## a-Ga-Zn-O (cation ratio Ga:Zn = 1:5), Zn atom (bonded to 4 O; 3.72 Å from the defect) at an O vacancy holding two H (charge 0; as two H on metals; the missing O was bonded to 4 Zn; nearest metals Zn at 1.6 Å, Zn at 2.1 Å, Zn at 2.1 Å, Zn at 2.7 Å and Zn at 3.5 Å)
r²SCAN results
remark: such values missed their lab check; a learned potential made the glass; includes a lasting rearrangement of the glass
electric quadrupole interaction constant C_Q(⁶⁷Zn): 29.5 MHz
electric-field-gradient (EFG) asymmetry η: 0.50

## amorphous In-Ga-Zn-O (In:Ga:Zn = 1:2:1), Zn atom (bonded to 4 O; 2.57 Å from the defect) at interstitial H (charge +1; as a hydroxyl; nearest metals Ga at 2.5 Å, Zn at 2.5 Å, Zn at 2.6 Å, In at 2.8 Å and Ga at 3.0 Å)
LAK on r2SCAN geometries results
remark: such values missed their lab check; a learned potential made the glass
electric quadrupole interaction constant C_Q(⁶⁷Zn): -24.3 MHz

## amorphous In-Ga-Zn oxide (In:Ga:Zn = 1:3:6), Zn atom (bonded to 4 O at 1.91 to 2.07 Å), defect-free, quenched sample 6
r²SCAN results
remark: such values missed their lab check; a learned potential made the glass
electric quadrupole interaction constant C_Q(⁶⁷Zn): 30.6 MHz
electric-field-gradient (EFG) asymmetry η: 0.47

## a-Ga-Zn-O (cation ratio Ga:Zn = 1:2), Zn atom (bonded to 4 O; 3.96 Å from the defect) at interstitial H (charge -1; as a hydroxyl; nearest metals Zn at 2.2 Å, Zn at 2.4 Å, Zn at 2.4 Å, Zn at 2.5 Å and Zn at 2.6 Å)
HSE06 on r2SCAN geometries results
remark: such values missed their lab check; a learned potential made the glass; metals trap two of the electrons, and in HSE06 such forms are almost never as stable as charge +1; includes a lasting rearrangement of the glass
electric quadrupole interaction constant C_Q(⁶⁷Zn): 27.5 MHz

## a-In-Zn-O (cation ratio In:Zn = 1:3), Zn atom (bonded to 4 O; 2.75 Å from the defect) at interstitial H (charge -1; as H on metal; nearest metals In at 1.8 Å, Zn at 2.5 Å, Zn at 2.6 Å, Zn at 2.7 Å and Zn at 3.2 Å)
r²SCAN results
remark: such values missed their lab check; a learned potential made the glass; usually not the lowest form at this charge
electric quadrupole interaction constant C_Q(⁶⁷Zn): -21.4 MHz
electric-field-gradient (EFG) asymmetry η: 0.74

## amorphous In-Ga-Zn-O (In:Ga:Zn = 1:4:1), Zn atom (bonded to 4 O; 3.86 Å from the defect) at an O vacancy (charge +2; the missing O was bonded to 2 Ga and 1 Zn; nearest metals Zn at 2.0 Å, Ga at 2.3 Å, Ga at 2.6 Å, In at 3.0 Å and Ga at 3.7 Å)
HSE06 on r2SCAN geometries results
remark: such values missed their lab check; a learned potential made the glass; includes a lasting rearrangement of the glass
electric quadrupole interaction constant C_Q(⁶⁷Zn): -15.5 MHz

## a-InGaZnO4 cooled at a rate of 3 × 10¹² K/s, Zn atom (bonded to 4 O; 2.07 Å from the defect) at an O vacancy (charge +2; the missing O was bonded to 1 Ga and 2 Zn; nearest metals Zn at 2.1 Å, Ga at 2.1 Å, Zn at 2.9 Å, In at 2.9 Å and Ga at 3.1 Å)
r²SCAN results
remark: such values missed their lab check; a learned potential made the glass; includes a lasting rearrangement of the glass
electric quadrupole interaction constant C_Q(⁶⁷Zn): 17.4 MHz
electric-field-gradient (EFG) asymmetry η: 0.71

## a-In-Zn-O (cation ratio In:Zn = 2:1), Zn atom (bonded to 5 O at 2.02 to 2.24 Å), defect-free, quenched sample 8
r²SCAN results
remark: such values missed their lab check; a learned potential made the glass
electric quadrupole interaction constant C_Q(⁶⁷Zn): -14.4 MHz
electric-field-gradient (EFG) asymmetry η: 0.76

## amorphous In-Ga-Zn-O (In:Ga:Zn = 5:1:3), Zn atom (bonded to 3 O; to 4 O without the defect; 3.83 Å from the defect) at an O vacancy holding one H (charge -1; as H on metal; the missing O was bonded to 4 In; nearest metals In at 1.7 Å, In at 1.8 Å, In at 2.2 Å, In at 2.4 Å and Zn at 3.2 Å)
r²SCAN results
remark: such values missed their lab check; a learned potential made the glass; it may ionize in a larger cell; metals trap two of the electrons, and in HSE06 such forms are almost never as stable as charge +1
electric quadrupole interaction constant C_Q(⁶⁷Zn): 45.9 MHz
electric-field-gradient (EFG) asymmetry η: 0.64

## a-Ga-Zn-O (cation ratio Ga:Zn = 2:1), Zn atom (bonded to 4 O at 1.88 to 2.03 Å), defect-free, quenched sample 6
HSE06 on r2SCAN geometries results
remark: such values missed their lab check; a learned potential made the glass
electric quadrupole interaction constant C_Q(⁶⁷Zn): -24.2 MHz

## a-In-Zn-O (cation ratio In:Zn = 1:5), Zn atom (bonded to 5 O at 1.99 to 2.14 Å), defect-free, quenched sample 4
r²SCAN results
remark: such values missed their lab check; a learned potential made the glass
electric quadrupole interaction constant C_Q(⁶⁷Zn): -8.9 MHz
electric-field-gradient (EFG) asymmetry η: 0.85

## a-Ga-Zn-O (cation ratio Ga:Zn = 1:1), Zn atom (bonded to 6 O at 1.92 to 2.48 Å), defect-free, quenched sample 5
r²SCAN results
remark: such values missed their lab check; a learned potential made the glass
electric quadrupole interaction constant C_Q(⁶⁷Zn): -28.1 MHz
electric-field-gradient (EFG) asymmetry η: 0.27

## amorphous In-Ga-Zn-O (In:Ga:Zn = 2:1:3), Zn atom (bonded to 4 O; 3.04 Å from the defect) at an O vacancy holding one H (charge +1; as H on metal; the missing O was bonded to 2 In and 1 Ga; nearest metals In at 2.1 Å, In at 2.3 Å, Ga at 2.7 Å, Zn at 3.0 Å and Ga at 3.2 Å)
HSE06 on r2SCAN geometries results
remark: such values missed their lab check; a learned potential made the glass; includes a lasting rearrangement of the glass
electric quadrupole interaction constant C_Q(⁶⁷Zn): 24.5 MHz

## a-In-Zn-O (cation ratio In:Zn = 1:2), Zn atom (bonded to 4 O; 3.45 Å from the defect) at an O vacancy (charge 0; the missing O was bonded to 1 In and 3 Zn; nearest metals Zn at 1.6 Å, In at 1.6 Å, Zn at 2.2 Å, Zn at 2.8 Å and In at 3.3 Å)
r²SCAN results
remark: such values missed their lab check; a learned potential made the glass; it may ionize in a larger cell; the sign means little, as η is near 1
electric quadrupole interaction constant C_Q(⁶⁷Zn): -9.9 MHz
electric-field-gradient (EFG) asymmetry η: 0.92

## amorphous In-Ga-Zn-O (In:Ga:Zn = 1:1:4), Zn atom (bonded to 5 O at 1.99 to 2.25 Å), defect-free, quenched sample 6
r²SCAN results
remark: such values missed their lab check; a learned potential made the glass
electric quadrupole interaction constant C_Q(⁶⁷Zn): -11.4 MHz
electric-field-gradient (EFG) asymmetry η: 0.54

## amorphous In-Ga-Zn-O (In:Ga:Zn = 2:3:1), Zn atom (bonded to 4 O; 3.28 Å from the defect) at interstitial H (charge -1; as H on metal; nearest metals Ga at 1.7 Å, In at 1.9 Å, Ga at 2.8 Å, Ga at 3.0 Å and Ga at 3.0 Å)
HSE06 on r2SCAN geometries results
remark: such values missed their lab check; a learned potential made the glass; usually not the lowest form at this charge; the sign means little, as η is near 1
electric quadrupole interaction constant C_Q(⁶⁷Zn): -20.7 MHz